DFT results

formula  symmetry  case  theory  remark  result
Rh₅VSc₂B₂  P4/mbm  neutral vanadium-on-Rh antisite defect (14-fold site), 40-atom supercell  r2SCAN  doubtful  average DOS within approximately ±0.4 eV of the Fermi level 0.401 states/eV per atom; spin polarization around the Fermi energy 0.91 %; cell spin magnetic moment 3.721 μ_B; largest single-site spin moment (m_max) 1.523 μ_B
NaLiBeGeSe4  I-4  -  PBEsol  -  E_form -0.76 eV/atom
WLa₂N₄  Fddd  (001)-oriented surface, t_film = 16.4 Å  r2SCAN+SOC  doubtful: it includes the strain energy of another functional's geometry  γ_surf 1.03 J/m^2
chalcopyrite cadmium germanium phosphide  I4̄2d  Ta_Ge center, sublattice concentration 1/8  LDA  -  cell spin magnetic moment 0.916 μ_B; largest single-site spin moment (m_max) 0.388 μ_B
hafnium mononitride  P6₃/mmc  (101̄0)-oriented surface, t_film = 5.4 Å  HSE06  doubtful: the average over energy may be far from the value at the Fermi level itself, and can even change the other way  average DOS within approximately ±0.2 eV of the Fermi level 0.283 states/eV per atom
ZnCd₄Se₂Te₃  R3m  (112̄0)-oriented surface, t_film = 8.8 Å  AM05  -  conduction band minimum below the vacuum level 3.86 eV
Al₂NbTi₅C₄  P3m1  Ti_Al (q = 0) center (next to 6 Al, 3 Nb and 3 Ti), 48-atom cell, chemical potentials of the pure elements  vdW-DF2  doubtful: it includes the strain energy of another functional's geometry  formation energy 1.17 eV
CaCoPdGe2  I-4m2  -  rVV10  -  average DOS within approximately ±0.4 eV of the Fermi level 0.604 states/eV per atom; spin polarization around the Fermi energy -0.61 %; largest single-site spin moment (m_max) 0.786 μ_B
PdGeBi  C2/m  -  r2SCAN  -  lattice parameter a 8.785 angstrom; b 4.003 angstrom; lattice parameter c 7.699 angstrom; density 9.595 g cm⁻³; mean nearest-neighbor separation 2.625 angstrom; ∠(a, c) of the conventional cell 97.20 deg
Pt₂YSi  Pnma  (100)-oriented surface, t_film = 7.3 Å  v2-sregTM  -  average DOS within approximately ±0.2 eV of the Fermi level 0.709 states/eV per atom
Ag₃ZrSc₄  P4/mmm  Au_Ag center (14-fold site), sublattice concentration 1/12  PBEsol  -  substitution energy -1.12 eV
ordered InP₀.₅Sb₀.₅  P1  V_P (q = 0) center (site 1 of 2), 36-atom supercell  HSE06  -  calculated largest Eg near the Fermi energy 0.562 eV
NaK₂P  Cmcm  -  PET-OMat-S+D3(BJ) (machine-learned potential)  -  average volume per atom 29.2 Å^3/atom
Pt₂SnS₂Se₄  C2/m  Cl_Se center (next to 3 Pt), sublattice concentration 1/12  r2SCAN+rVV10  -  calculated largest Eg near the Fermi energy 0.646 eV; calculated energy of the lowest unoccupied state relative to the highest occupied state 0.000 eV
Mn₂MgCl₆  C2/m  2D sheet, thickness 1 layer  HSE06  not the ground state  largest single-site spin moment (m_max) 4.613 μ_B
Al₂LaBaGe₂  P3̄m1  Ga_Al center, sublattice concentration 1/8  r2SCAN  -  average DOS within approximately ±0.4 eV of the Fermi level 0.411 states/eV per atom